Computed values

Calculations on Y$_2$Sc$_4$AlN$_7$ (space group Imm2) (+3% uniaxial deformation along [100], cell otherwise fixed) with DFT-PBE yield a mean nearest-neighbor separation of 2.266 angstrom, a shortest N–X distance (X in the first shell) of 2.171 angstrom and a longest N bond length in the first coordination shell of 2.425 angstrom.
With PBE+D3(BJ), we obtain for In$_2$PBr (space group Pmn2$_1$) (+3% uniaxial deformation along [100], cell otherwise fixed) a mean nearest-neighbor separation of 2.675 angstrom, a shortest Br–X distance (X in the first shell) of 2.778 angstrom and a longest Br bond length in the first coordination shell of 2.778 angstrom.
With DFT-PBEsol, we obtain for MgCd (space group Fd$\bar{3}$m) (cell parameters taken from LiCd) a mean nearest-neighbor separation of 2.863 angstrom and a Mg-site bond length averaged over the 8 nearest neighbours of 2.863 angstrom.
With DFT (LDA), we obtain for Zn$_4$Ta$_2$O$_9$ (space group P$\bar{3}$c1) ((10$\bar{1}$0) biaxial strain, ε = +1%) (remark: doubtful: the result may have an error that comes from the set-up or the analysis) a mean nearest-neighbor separation of 1.938 angstrom.